Task: estimate the HSE06 on r²SCAN geometries result for an O atom (bonded to 3 In and 1 Zn at 2.02 to 2.33 Å) in amorphous indium gallium zinc oxide with an atomic ratio of In:Ga:Zn = 3:1:1 (defect-free, quenched sample 5) (remark: such values missed their lab check; a learned potential made the glass).
Answer: electric quadrupole coupling constant C_Q of the O-17 nucleus 5.16 MHz

Task: estimate the LAK on r²SCAN geometries result for an O atom (bonded to 3 In and 1 Zn; 3.91 Å from the defect) at an O vacancy holding one H (charge +1; as H on metal; the missing O was bonded to 1 In, 1 Ga and 2 Zn; nearest metals Ga at 1.9 Å, Zn at 2.3 Å, In at 2.5 Å, Zn at 2.6 Å and Ga at 3.2 Å) in amorphous In-Ga-Zn oxide (In:Ga:Zn = 3:2:1) (remark: such values missed their lab check; a learned potential made the glass; includes a lasting rearrangement of the glass).
Answer: electric quadrupole coupling constant C_Q of the O-17 nucleus -3.37 MHz

Q: What does DFT-r2SCAN give for an O atom (bonded to 1 In and 3 Zn; 2.45 Å from the defect) at an O vacancy holding two H (charge +2; as one H on metal and a hydroxyl; the missing O was bonded to 1 In and 3 Zn; nearest metals Zn at 1.7 Å, In at 1.9 Å, Zn at 2.2 Å, Zn at 2.7 Å and In at 3.3 Å) in amorphous In-Zn oxide (In:Zn = 1:2) (remark: such values missed their lab check; a learned potential made the glass)?
A: The electric quadrupole coupling constant C_Q of the O-17 nucleus is -2.98 MHz and the quadrupolar asymmetry parameter ηQ is 0.54.

Q: What does DFT-r2SCAN give for an O atom (bonded to 2 Ga and 1 Zn at 1.82 to 1.98 Å) in amorphous Ga-Zn oxide (Ga:Zn = 5:1) (defect-free, quenched sample 7) (remark: such values missed their lab check; a learned potential made the glass)?
A: The electric quadrupole coupling constant C_Q of the O-17 nucleus is 5.55 MHz and the quadrupolar asymmetry parameter ηQ is 0.23.

Q: What does LAK on r²SCAN geometries give for an O atom (bonded to 2 Ga and 1 Zn; 3.99 Å from the defect) at an O vacancy with one H 3.5 Å away (charge -1; as H on metal; the missing O was bonded to 2 Ga and 1 Zn; the metals nearest to the vacant site are Ga at 1.3 Å, Ga at 1.8 Å, Zn at 2.1 Å, Ga at 3.2 Å and Ga at 3.5 Å) in a-GaZnO (Ga:Zn = 2:1) (remark: such values missed their lab check; a learned potential made the glass; metals trap two of the electrons)?
A: The electric quadrupole coupling constant C_Q of the O-17 nucleus is 4.70 MHz.

Q: What does DFT-r2SCAN give for an O atom (bonded to 1 In and 2 Ga; 3.06 Å from the defect) at interstitial H (charge -1; as H on metal; nearest metals Ga at 1.5 Å, Ga at 2.7 Å, Ga at 2.9 Å, In at 3.2 Å and Ga at 3.3 Å) in a-InGaO (In:Ga = 1:5) (remark: such values missed their lab check; a learned potential made the glass; usually not the lowest form at this charge; includes a lasting rearrangement of the glass)?
A: The electric quadrupole coupling constant C_Q of the O-17 nucleus is 3.72 MHz and the quadrupolar asymmetry parameter ηQ is 0.52.

Q: What does HSE06 on r²SCAN geometries give for an O atom (bonded to 2 In and 2 Zn; 2.77 Å from the defect) at an O vacancy (charge +2; the missing O was bonded to 1 In and 4 Zn; nearest metals Zn at 2.0 Å, Zn at 2.1 Å, Zn at 2.3 Å, In at 2.4 Å and Zn at 3.0 Å) in amorphous In-Zn oxide (In:Zn = 1:3) (remark: such values missed their lab check; a learned potential made the glass; includes a lasting rearrangement of the glass)?
A: The electric quadrupole coupling constant C_Q of the O-17 nucleus is 2.90 MHz.

Q: What does HSE06 on r²SCAN geometries give for an O atom (bonded to 2 Ga and 1 Zn; to 2 Ga and 2 Zn without the defect; 2.71 Å from the defect) at interstitial H (charge -1; as H on metal; nearest metals Ga at 1.7 Å, Zn at 1.8 Å, Ga at 2.7 Å, Ga at 3.1 Å and In at 3.2 Å) in amorphous indium gallium zinc oxide with an atomic ratio of In:Ga:Zn = 2:3:1 (remark: such values missed their lab check; a learned potential made the glass; usually not the lowest form at this charge)?
A: The electric quadrupole coupling constant C_Q of the O-17 nucleus is 4.99 MHz.